crystal, space group, case, method, theoretical smallest direct gap [eV]
Sb₂Se₂Te, "R3m, #160", under +0.75% shear between [112̄0] and [11̄00], B1WC, 0.858